YCu in Pm-3m (at 1 GPa) was studied in LDA, where its density of states within about 0.2 eV of the Fermi level equals 0.576 states/eV per atom and its mean Fermi velocity equals 5.919 10⁵ m/s. SbBN2 in P-6m2, hexagonal (at the lattice parameters of AlBN2) was studied in rVV10, where its density of states within about 0.2 eV of the Fermi level equals 0.319 states/eV per atom. InGaSb2 in R-3m was studied in r2SCAN, where its density of states within about 0.2 eV of the Fermi level equals 0.578 states/eV per atom and its mean Fermi velocity equals 8.820 10⁵ m/s. In2BSb3 in P-3m1, trigonal (+2% (11-20) biaxial strain) was studied in r2SCAN, where its density of states within about 0.2 eV of the Fermi level equals 0.423 states/eV per atom and its mean in-plane stress, positive in tension equals 1.393 GPa. Mn3FeGe4 in R3, rhombohedral (under 4 GPa) was studied in PBEsol, where its density of states within about 0.2 eV of the Fermi level equals 0.580 states/eV per atom, its spin polarisation near the Fermi level equals -44.96 % and its largest spin moment on one atom equals 1.962 μB. Within LAK, NbC in Fm-3m, cubic (at the lattice parameters of HfC) is found to have a density of states within about 0.2 eV of the Fermi level of 0.405 states/eV per atom and a mean Fermi velocity of 7.670 10⁵ m/s. Within optB88-vdW, NbMoPt6 in P-6m2, hexagonal (under uniaxial strain of +2% in the [0001] direction, other dimensions fixed) is found to have a density of states within about 0.2 eV of the Fermi level of 0.579 states/eV per atom, an energy relative to the unstrained cell of 7.437 meV/atom and a uniaxial stress, positive in tension of 7.466 GPa. BaAl4 in I4/mmm, tetragonal was studied in AM05, where its density of states within about 0.2 eV of the Fermi level equals 0.266 states/eV per atom. FeNiB2 in Pmn2_1, orthorhombic (+1.5% [100] uniaxial strain) was studied in LDA (remark: doubtful), where its density of states within about 0.2 eV of the Fermi level equals 0.305 states/eV per atom. Within r2SCAN, rutile RhO2 (+1.5% [110] uniaxial strain) is found to have a density of states within about 0.2 eV of the Fermi level of 0.605 states/eV per atom. MoN in P6_3/mmc, hexagonal (+0.8% [11-20] uniaxial strain) was studied in PBEsol, where its density of states within about 0.2 eV of the Fermi level equals 0.384 states/eV per atom, its energy relative to the unstrained cell equals 0.990 meV/atom and its uniaxial stress, positive in tension equals 4.217 GPa. Within PBEsol, BP in Fm-3m is found to have a density of states within about 0.2 eV of the Fermi level of 0.370 states/eV per atom, a mean Fermi velocity of 11.14 10⁵ m/s and an energy relative to the zinc blende structure of 983.5 meV/atom.